DFT results

[DFT-LDA] Sr2NF (R-3m) (remark: without LO-TO splitting): top zone-centre optical mode = 440 cm-1
[WC] B2 CoZr (Pm-3m) (remark: not the ground state): DOS near E_F (about ±0.2 eV) = 1.022 states/eV per atom, Fermi velocity averaged over the Fermi surface = 3.592 10⁵ m/s, spin polarisation near the Fermi level = 8.94 %, maximum spin magnetic moment on a single atom = 0.968 μ_B
[r2SCAN meta-GGA] Tl2SCl6 (Immm): ρ_calc = 4.612 g cm⁻³, average distance from each atom to its closest neighbor = 2.583 Å, length of lattice vector a = 6.928 Å, length of lattice vector b = 6.930 Å, lattice constant c = 9.803 Å, mean distance d_avg of the 12 nearest atoms from the Tl site = 3.467 Å
[r²SCAN+D4] LaLuCu₂O₂Se₂ (P4mm), (100) biaxial strain, ε = +2%: static k value = 23.0
[DFT-LDA] ordered Ge₀.₁₂₅Si₀.₈₇₅ (I-42m): volume = 20.0 Å3/atom
[r2SCAN meta-GGA] BaTi2P2 (I4/mmm): phonon-induced electrical resistivity parallel to the basal plane at 300 K = 34.00 uOhm cm, phonon resistivity ρ_ph parallel to c at T = 300 K = 73.77 uOhm cm, λ = 0.502, mean free path of electrons at 300 K = 3.921 nm
[r2SCAN meta-GGA] Lu₂ZnIn (P4/mmm): DOS near E_F (about ±0.4 eV) = 0.536 states/eV per atom, frequency of the highest optical mode at Γ in the computed cell = 158.3 cm-1
[DFT (PBEsol)] Y₄Zr₃TaAs₄ (C2/m): bulk modulus = 106 GPa